Within r2SCAN, orthorhombic Mg₃S₄Sc (Cmmm, #65) is found to have an elastic constant (C44) of 43.3 GPa, an elastic constant (C55) of 62.8 GPa and an elastic constant (C66) of 43.6 GPa.

Y3PdAg2 (P4/mmm) was studied in r2SCAN (remark: metallic, and in good metals electrons carry most of the heat), where its electronic thermal conductivity by Wiedemann Franz at 300 K equals 36 W/(m K), its bulk over shear modulus equals 2.69, its longitudinal sound speed equals 4.08 km/s, its transverse sound speed equals 2.04 km/s, its mean sound speed equals 2.29 km/s, its Debye temperature equals 239 K and its minimum lattice thermal conductivity equals 0.56 W/(m K).

Pd4Al3 (R-3) was studied in r2SCAN, where its wavelength (dip in reflectance) equals 390 nm and its reflectance (dip in reflectance) equals 26 %.

Within r2SCAN+rVV10 shifted to the HSE06 gap, monoclinic CH₃NH₃SnCl₃ (Pm, #6) is found to have a refractive index at long wavelengths of 1.95, an electronic permittivity of 3.82, a refractive index at 589 nm of 2.09, a birefringence at long wavelengths of 0.152, a birefringence at 589 nm of 0.227 and a Abbe number of 7.5.

Ni8In2Bi (P4/mmm) was studied in r2SCAN, where its plasma frequency equals 2.85 eV, its rms Fermi velocity equals 2.62 ×10⁵ m/s, its resistivity times mean free path equals 19.8 ×10⁻¹⁶ Ω m², its lowest plasma frequency equals 2.55 eV, its highest plasma frequency equals 2.99 eV and its resistivity times mean free path along best axis equals 16.4 ×10⁻¹⁶ Ω m².

Within r2SCAN+rVV10, monoclinic Cl₂CsISn (P2₁/m, #11) is found to have a quadrupole coupling size (Cl) of 24.4 MHz and a highest NQR line (Cl) of 12.2 MHz.

rhombohedral Ba₂FeO₆W (R3̄m, #166) was studied in r2SCAN+U, where its electrons per atom (filled shells, O 2p) equals 5.1 and its band centre from the valence band top (filled shells, O 2p) equals -3.67 eV.

tetragonal FeMnTi₆ (I4/mmm, #139) was studied in r2SCAN, where its states at the Fermi level equals 0.73 per eV per atom.